Computed values

| Compound | Symmetry | Case | Theory | Remark | Result |
|---|---|---|---|---|---|
| Ni9AlSn2 | I4/mmm, #139 | I4/mmm configuration, 56% heteroatomic pairs | GAM | - | DOS near EF (about ±0.4 eV) 1.015 states/eV per atom; near-EF spin polarization -16.14 %; largest local magnetic moment (spin contribution) 0.132 μB |
| VFeAs2 | Pmc21, #26 | parallel (FM) spin order | DFT-HSE06 | - | magnetic moment per atom 0.21 μB/atom |
| Mg3CdSn2Se6 | P4mm, #99 | - | DFT-HSE06 | doubtful: it includes the strain energy of another functional's geometry | E_form -0.62 eV atom⁻¹ |
| Cs2SnCl5Br | I4mm, #107 | - | PET-MAD-S 1.6 (machine-learned potential) | - | volume per atom 32.7 Å³/atom |
| Y3MnAl3SiGe | P-6, #174 | NSP calculation | DFT-PBEsol | - | lattice constant a 6.816 angstrom; length of lattice vector c 4.188 angstrom; crystal density 4.960 g/cm³; avg. NN distance rNN 2.695 angstrom |
| Te2SeSO8 | Cm, #8 | -2.4% [100] uniaxial strain | DFT-r2SCAN | - | me* 0.56 m_e |
| In4GaPSb4 | R3m, #160 | - | HISS | - | theoretical Eg 0.00 eV |
| Sc3Pt2In | P4/mmm, #123 | - | DFT-PBEsol | without LO-TO splitting | top zone-centre optical mode 280 cm⁻¹ |
| C3H5N9 | P-1 | +2% biaxial strain in the (001) plane, other dimensions held | HSE06+D3 | - | theoretical Eg 4.71 eV |
| Sc2Ti6N | Fm-3m, #225 | -3% [001] uniaxial strain | CHGNet 0.3.0 (machine-learned potential) | - | volume per atom 17.0 Å³/atom |
| MnPt4Cu3 | Pmmm, #47 | - | DFT-HSE06 | - | theoretical Eg 0.00 eV |
| Mg4Ag3 | I4/mmm, #139 | - | PET-OMAD-S (machine-learned potential) | - | shear modulus (VRH average) 24.09 GPa; polycrystalline Young's modulus (Hill) 63.63 GPa; elastic stiffness constant C11 74.13 GPa; elastic stiffness constant C12 54.43 GPa; elastic stiffness constant C13 54.26 GPa; elastic stiffness constant C33 62.25 GPa |